Simulation summary

Compound  Space group  Case  Method  Remark  Result
InGaZnO4  P2/m, no. 10  Mg_{Zn}–Si_{Ga} pair, net charge +1, row-wise ordering of Ga and Zn atoms  r²SCAN  such values missed their lab check, which had only other elements  initial-state ΔBE(Zn 2p) vs. defect-free crystal (single atom at r = 2.8 Å from defect center) 0.47 eV; initial-state ΔBE(Ga 2p) vs. defect-free crystal (single atom at r = 2.8 Å from defect center) 0.51 eV; initial-state ΔBE(Ga 2p) vs. defect-free crystal (single atom at r = 3.6 Å from defect center) 0.42 eV; initial-state ΔBE(Ga 2p) vs. defect-free crystal (single atom at r = 4.3 Å from defect center) 0.51 eV; initial-state ΔBE(Zn 2p) vs. defect-free crystal (single atom at r = 4.4 Å from defect center) 0.31 eV
ZnO  -  Ag_{Zn}–S_{O} pair, net charge -1 e  r²SCAN  such values missed their lab check, which had only other elements  initial-state chemical shift of the Zn 2p binding energy with respect to the defect-free host, averaged over 3 atoms located 2.9 Å from the center of the defect 0.07 eV; initial-state ΔBE(Zn 2p) vs. defect-free crystal (single atom at r = 3.1 Å from defect center) -0.43 eV; initial-state chemical shift of the Zn 2p binding energy with respect to the defect-free host, averaged over 3 atoms located 3.3 Å from the center of the defect -0.49 eV; initial-state chemical shift of the Zn 2p binding energy with respect to the defect-free host, averaged over 2 atoms located 3.6 Å from the center of the defect -0.35 eV; initial-state ΔBE(Zn 2p) vs. defect-free crystal (single atom at r = 3.8 Å from defect center) -0.41 eV; initial-state ΔBE(Zn 2p) vs. defect-free crystal (single atom at r = 3.9 Å from defect center) -0.38 eV